First-principles data

Na2LiNi3O6 (P-1)
functional: r²SCAN+U shifted to the HSE06 gap
refractive index at long wavelengths: 2.27
electronic permittivity: 5.17
refractive index at 589 nm: 2.49
birefringence at long wavelengths: 0.525
birefringence at 589 nm: 0.601
onset of direct absorption at 1 per μm: 2.41 eV

La2Si3O9 (C2/m)
functional: DFT (r2SCAN)
r2SCAN gap without the coupling: 5.13 eV